formula	space group	case	functional	remark	result
amorphous InGaZnO4	-	Zn atom (bonded to 4 O; to 5 O without the defect; 2.50 Å from the defect) at an O vacancy holding one H (charge -1; as H on metal; the missing O was bonded to 2 Ga and 1 Zn; nearest metals Ga at 1.9 Å, Zn at 2.5 Å, Ga at 2.9 Å, Ga at 3.1 Å and In at 3.6 Å)	LAK on r2SCAN geometries	such values missed their lab check; a learned potential made the glass; metals trap two of the electrons, and in HSE06 such forms are almost never as stable as charge +1; includes a lasting rearrangement of the glass	quadrupole coupling C_Q of ⁶⁷Zn 22.4 MHz
non-crystalline In-Ga oxide of metal composition In:Ga = 1:2	-	O atom (bonded to 2 In and 1 Ga; 3.06 Å from the defect) at interstitial H (charge -1; as H on metal; nearest metals Ga at 1.5 Å, Ga at 2.2 Å, Ga at 2.8 Å, Ga at 3.1 Å and Ga at 3.7 Å)	LAK on r2SCAN geometries	such values missed their lab check; a learned potential made the glass; usually not the lowest form at this charge; includes a lasting rearrangement of the glass	quadrupole coupling C_Q of ¹⁷O 4.95 MHz
three-layer MoS2/WS2/WS2 vdW heterostack with MoS2 at the bottom and stacking order AbA-BaB-AcA	-	site order bottom to top, uppercase = anion, coherently strained layers	r2SCAN+rVV10	not checked against measurements	spacing between the facing atomic planes of layers 1 and 2 (from the bottom) 3.128 Å; spacing between the facing atomic planes of layers 2 and 3 (from the bottom) 3.129 Å
Si(111):H with one H per top Si	-	etch step (*Si)2SiF2 + HF(g) + HF(g) → (*Si)SiF3 + *SiH + HF(g) (HF breaking the Si-Si back bond, with a second HF as the proton's relay; once the site has reacted with 1 HF), in-plane supercell area: 1.15 nm2	transition-state theory on rev-vdW-DF2//r2SCAN+rVV10	r2SCAN+rVV10 missed its lab check on barriers	log10 of the rate constant of crossing the barrier in s⁻¹ (from the adsorbed state, 25 °C) -9.5; log10 of the rate constant of crossing the barrier in s⁻¹ (from the adsorbed state, 250 °C) -0.2; log10 of the rate constant of crossing the barrier in s⁻¹ (from the adsorbed state, 600 °C) 4.8
aqueous conversion of [Cu(NH3)4(H2O)2]²⁺ (octahedral, doublet) to [Cu(NH3)4(H2O)]²⁺ (square pyramidal, doublet)	-	equation balanced using liquid H2O	PBE0-D3(BJ)/SMD//B3LYP-D4 with no outer waters	not checked against measurements	standard Gibbs energy change at 25 °C -7.9 kJ/mol
molybdenum	Im-3m	substitutional Ir on the Mo site at the maximum of the generalized stacking fault energy (GSFE) curve for 1/2[11-1] slip on the (112) plane	RPBE on r2SCAN geometries	not checked against measurements	segregation energy (on the site nearest the fault plane, negative if bound) -0.883 eV
non-crystalline In-Zn oxide of metal composition In:Zn = 1:3	-	O atom (neighbours Zn at 1.97 Å (which has 4 O), Zn at 1.99 Å (4 O), Zn at 1.99 Å (4 O), In at 2.16 Å (5 O)), undefected host, quenched structure no. 1, broadening width 1 eV, energies corrected to reproduce the experimental peak in ZnO	r2SCAN with a full core hole	such values missed their lab check; a learned potential made the glass	peak energy of the O K-edge absorption (5th of 5 peaks) 546.7 eV
zirconium thallium carbide	P63/mmc	cell and coordinates from the r²SCAN meta-GGA	PBEsol + Boltzmann transport with a constant mean free path	the same calculation in r2SCAN missed its lab check; so anisotropic that a polycrystal's value can lie far from the mean	apparent carrier density from the size of the mean Hall coefficient at 295 K 0.665 ×10²² cm⁻³; Hall mobility at 295 K per nm of mean free path 4.33 cm²/(V s)
hydrogen-terminated Si(001)-2×1 surface, in-plane strain +3.0% (positive = tensile)	-	neutral As atom on Si's site, 2.51 nm² simulation cell	r2SCAN+rVV10	-	mean length of the As atom's bonds to the host (in the sixth atomic layer) 2.45 Å; mean length of the As atom's bonds to the host (in the ninth atomic layer) 2.45 Å; mean length of the As atom's bonds to the host (in the top atomic layer, without that site's H) 2.45 Å
combined attack of HF and H3O⁺ on a B(OH)2-NHSiH3 cluster representing SiBN with B–N bond rupture in aqueous medium	-	3 more waters included explicitly, 1 mol dm⁻³ etchant with its components already associated, proceeds associatively	ωB97M-V/SMD//B3LYP-D4	this method missed its lab check	electronic energy of the reactant complex relative to the separated reactants -37.2 kJ/mol; electronic energy of the first transition state relative to the separated reactants (B-F forms and H transfer) -35.3 kJ/mol; electronic energy of the intermediate relative to the separated reactants (adduct) -93.0 kJ/mol; electronic energy of the second transition state relative to the separated reactants (B-N breaks) -50.4 kJ/mol; electronic energy of the product complex relative to the separated reactants -96.0 kJ/mol
SrNbO3(001)/wz-Al0.67Sc0.33N(0001)/SrNbO3(001) heterostructure in short circuit with NbO2 electrode termination at both interfaces	-	8 cation planes thick, ordered alloy with zigzag chains of the rarer cation, cubic perovskite SrNbO3 strained to fit the film, abrupt single-domain model, polarity named as it started, planes counted from the interface that the polarization points away from	r2SCAN+rVV10	not checked against measurements; the film didn't stay uniform, so its phase and any polarization are only the starting ones	out-of-plane polar cation-anion offset in cation plane 7 0.42 Å; out-of-plane polar cation-anion offset in cation plane 8 0.40 Å
the gas-phase dissociative ionization e⁻ + OsBr → Os⁺ + Br + 2 e⁻	-	-	ωB97M-V//ωB97X-D3(BJ)	not checked against measurements; includes a large, rough spin-orbit shift	thermochemical threshold energy at 0 K 11.43 eV
gas-phase dissociative ionization e⁻ + SiMeF3 → SiMeF2 + F⁺ + 2 e⁻	-	-	B2GP-PLYP-D3(BJ)//ωB97X-D3(BJ)	not checked against measurements	thermochemical threshold energy at 0 K 24.36 eV
amorphous In-Ga-Zn oxide (In:Ga:Zn = 1:3:6)	-	Zn atom (neighbours O at 1.88, 1.88, 2.11 and 2.25 Å; nearest metal Ga at 2.99 Å; 2.56 Å from the defect) at an O vacancy (charge +2; the missing O was bonded to 1 Ga and 2 Zn; nearest metals Ga at 1.8 Å, Zn at 2.6 Å, Zn at 3.0 Å, Zn at 3.3 Å and Zn at 3.5 Å)	r²SCAN	such values missed their lab check; a learned potential made the glass; includes a lasting rearrangement of the glass	quadrupole coupling C_Q of ⁶⁷Zn -32.4 MHz; field-gradient asymmetry η 0.86
amorphous phase of In-Ga-Zn-O with 4:2:3 cation stoichiometry	-	O atom (neighbours Zn at 1.89 Å (which has 4 O), Zn at 1.96 Å (4 O), In at 2.05 Å (4 O), In at 2.62 Å (6 O); 1.84 Å from the defect) at an O vacancy (charge +2; the missing O was bonded to 2 In, 1 Ga and 1 Zn; nearest metals Zn at 2.0 Å, In at 2.2 Å, Ga at 2.3 Å, In at 2.6 Å and Zn at 3.1 Å)	HSE06 ΔSCF on r2SCAN geometries	not checked against measurements; a learned potential made the glass; without the cell's charged background, about 0.2 eV higher per unit of positive charge	core-level O 1s binding-energy shift (relative to its element's mean in the defect-free film) 0.58 eV
Ag at the fcc Cu Σ13(320)[001] STGB	-	occupying Cu lattice sites, 1.45 solutes per nm²	PBEsol + Landauer transport	the same calculation in r2SCAN missed its lab check on pure metals' clean boundaries; may not be converged	specific resistance added to the clean boundary's 0.017 fΩ m²; specific resistance 0.133 fΩ m²; mean electron reflection probability 13.4 %; Landauer conductance per area 1.009 ×10¹⁵ S/m²